compound & space group & theory & mean nearest-neighbour (NN) distance of selenium for a coordination number of 5 [angstrom] \\
\hline
In$_{6}$Te$_{4}$SeS$_{3}$ & P1 & r2SCAN & 2.867 \\